Calculated properties

Task: estimate the ωB97M-V//r2SCAN+rVV10 result for the reaction Co(CO)3(NO) → Co(CO)2(NO)* + CO (neutral ligand's displacement) on monoclinic HfO2(-111) ALD starting surface with 2.3 terminal hydroxyls and 2.3 bridging hydroxyls (OH) per nm² (1.31 nm² surface cell) (remark: not checked against measurements; its electronic state is in doubt).
Answer: ΔE_rxn from the separated reactants to the separated products -0.09 eV, pre-desorption reaction energy, from separated reactants to adsorbed products -0.36 eV and desorption energy of the gaseous product 0.27 eV

Task: estimate the result of a mean-field microkinetic model on optB88-vdW//rev-vdW-DF2 (worse than guessing on published processes) for thermal ALD of TiSi onto the Si-terminated TiSi(210) substrate (b < c < a axis convention) from Ti(N(CH3)2)4, then SiH2Cl2 (doses: 10 Pa for 2 s then 100 Pa for 10 s, with 5 s purges) (remark: this model missed its lab check; growth from the precursor alone may be false; the model has no sink for the precursor's carbon, so any that stays limits growth; some by-products' volatility is assumed; saturation is unsure, as dense layers rebuild the surface; no growth of TiSi, with solid SiC favoured; that may be false, as this functional puts deposition too far uphill).
Answer: net Si atom uptake per ALD cycle at 200 °C 0.23 atoms/nm² and net Ti atom uptake per ALD cycle at 200 °C 0.12 atoms/nm²

Q: What does r2SCAN with half a core hole give for an O atom (neighbours Ga at 1.81 Å (which has 5 O), Ga at 1.91 Å (5 O), Zn at 1.94 Å (5 O)) in a-In–Ga–Zn–O with cation ratio In:Ga:Zn = 1:4:1 (undefected host, quenched structure no. 4, broadening width 1 eV, energies corrected to reproduce the experimental peak in ZnO) (remark: not checked against measurements; a learned potential made the glass)?
A: The oxygen K-edge photoabsorption cross section at peak 1 of 3 is 0.79 Mb, the σ_abs at O K-edge peak 2 of 3 is 1.14 Mb and the absolute height of the 3rd of 3 oxygen K-edge absorption peaks is 1.05 Mb.

Task: estimate the r2SCAN+rVV10 result for a Pt monomer on V(110) (remark: this method missed its lab check on barriers; the slab's magnetism may be an artefact).
Answer: Ea for hopping along the fast-diffusion direction 0.484 eV

Task: estimate the HSE06 ΔSCF on r2SCAN geometries result for an O atom (neighbours Ga at 1.84 Å (which has 4 O), Zn at 2.00 Å (4 O), In at 2.07 Å (6 O)) in amorphous In-Ga-Zn oxide (In:Ga:Zn = 1:2:1) (defect-free, quenched sample 6) (remark: not checked against measurements; a learned potential made the glass).
Answer: core-electron binding energy shift ΔCEBE of O 1s from the O mean in the defect-free film -0.21 eV

Q: What does ωB97M-V/SMD//B3LYP-D4 give for the wet-etch step in which OH⁻(aq) cleaves the Si-Si bond of SiH3-SiH3 (cluster model of Si) (associative path, 1 extra explicit water, 1 M etchant) (remark: this method missed its lab check; with so few waters the separated reactants lie too high, so the etchant seems too reactive)?
A: The Gibbs free energy of the product complex relative to the separated reactants at 25 °C is -90.1 kJ mol⁻¹.

Task: estimate the optB88-vdW//rev-vdW-DF2 result for SiH2CH3 on Si-terminated IrSi(011) (cell axes b < a < c) pre-covered with 7.6 Si/nm² (surface cell area 1.57 nm²) (remark: the same calculation in rev-vdW-DF2 missed its lab check on clean surfaces).
Answer: energy of formation from CH4(g), SiH4(g) and H2(g) -0.58 eV and change in adsorption energy relative to the clean surface (positive = weaker binding) 0.61 eV

Q: What does DFT-HSE06 give for I on C's site in C (Fd-3m) (remark: the host's gap may be too narrow; not converged with the cell's size)?
A: The (+3/+2) level relative to the valence band maximum is 0.81 eV, the (+3/+2) level's depth below the conduction band minimum is 4.49 eV, the (+2/+1) level relative to the valence band maximum is 1.92 eV and the (+2/+1) level's depth below the conduction band minimum is 3.38 eV.

Task: estimate the DFT (LDA) result for parallel bilayer WSi2N4, AbBcBbA BcCaCcB → AbBcBbA CaAbAaC sliding (8 GPa pressure applied perpendicular to the layers, first letter is the lowest site, anion sites in capitals) (remark: not checked against measurements).
Answer: 2D stiffness coefficient C11 of a single layer 579.2 N/m and 2D stiffness coefficient C12 of a single layer 169.4 N/m

Q: What does LAK on r2SCAN geometries give for In-site-doped InGaZnO4 (R3m, W/(W + In) = 4 at.%, N_W = 4.9×10²⁰ cm⁻³) (Ga and Zn on distinct layers, neutral supercell dopants, host r2SCAN lattice constants, 3m site symmetry, SOC neglected) (remark: not checked against measurements; dopant states pin the Fermi level, so the carrier count is an estimate)?
A: The second-lowest majority-spin W d conduction-band level, mean energy above the VBM is 2.56 eV, the bottom of the second-lowest majority-spin W d level in the conduction band above the valence band edge is 2.55 eV, the top of the second-lowest majority-spin W d level in the conduction band above the valence band edge is 2.57 eV, the filling of the second majority-spin W d level counted up from the lowest, in the conduction band is 70 % and the share on W of the second-lowest majority-spin W d level in the conduction band is 75 %.

Task: estimate the HISS + one-dimensional multiphonon theory with HSE06 coupling result for Ni on Ti's site in anatase TiO2 (I41/amd) (net spin 1 μB at charge +1 and 0 μB at charge 0) (remark: the same atoms are lower as another defect; a lower electronic state was found; the host also self-traps holes; such values missed their lab check badly, and real capture can be far faster).
Answer: hole capture cross section by direct multiphonon emission at 300 K for the defect in charge state 0 9.2e-15 cm²

Task: estimate the PBEsol on r2SCAN geometries result for Sn migration by the vacancy mechanism in OsAl (Pm-3m) (on Os's site, paired with a vacancy of Os) (remark: not checked against measurements).
Answer: solute–vacancy binding energy (positive = attractive) 0.24 eV

Task: estimate the DFT-r2SCAN result for a Ga atom (bonded to 4 O; 1.83 Å from the defect) at an O vacancy (charge +2; the missing O was bonded to 2 Ga and 1 Zn; nearest metals Ga at 1.8 Å, Zn at 1.9 Å, Ga at 2.7 Å, In at 3.1 Å and Zn at 3.1 Å) in a-In–Ga–Zn–O with cation ratio In:Ga:Zn = 1:3:6 (remark: not checked against measurements; a learned potential made the glass; without the cell's charged background, about 0.2 eV higher per unit of positive charge; with the core hole its sign may differ).
Answer: initial-state Ga 1s core-level shift (CLS) from the mean Ga binding energy in the defect-free film 0.04 eV and change in the atom's initial-state Ga 1s binding energy on introducing the defect -0.01 eV

Task: estimate the DFT-r2SCAN result for Ru segregated at the Σ9 (221)[1-10] symmetric tilt grain boundary in fcc Rh (solute on the Rh site 0.6 Å away from the interface plane, boundary area of 0.87 nm² per solute atom) (remark: this method missed its lab check).
Answer: segregation energy relative to a substitutional site in bulk Rh (negative = favorable segregation) -0.01 eV

Q: What does PBEsol ΔSCF on r2SCAN+rVV10 geometries give for a C atom (in C2H6Ga; bonded to 3 H and Ga; one of 2 alike) of reacted GaMe3 (split into C2H6Ga (on O) and C2H6 (with CH3 from the slab, with no bond to the surface)) on (101) facet of SiO2 in the α-cristobalite phase capped with 4.9 OCH3 per nm² (adsorbate coverage of 0.61 per nm²) (remark: its lab check passed, but had no case like this; other products may be lower)?
A: The EB(C 1s) (adsorbate-free surface E_vac = 0, calibrated to one experimental line) is 288.33 eV.

Q: What does HSE06 + one-dimensional multiphonon theory give for the C_Si–Mg_Si center in 4H-carborundum (hk configuration on Si sites, total magnetic moment 3 μ_B for q = +1 and 2 μ_B for q = 0) (remark: the spin is unsure; the carrier changes its orbital on the way; such values missed their lab check badly, and real capture can be far faster)?
A: The hole capture cross section by direct multiphonon emission at 300 K for the defect in charge state 0 is 3.2e-15 cm², the hole capture cross section by direct multiphonon emission at 150 K for the defect in charge state 0 is 4.6e-15 cm², the hole capture cross section by direct multiphonon emission at 450 K for the defect in charge state 0 is 2.4e-15 cm², the direct multiphonon rate coefficient for hole capture at T = 300 K into the defect with initial charge q = 0 is 2.9e-08 cm³/s and the thermal activation energy of σp near 300 K, hole capture by the defect in charge state 0 is -0.02 eV.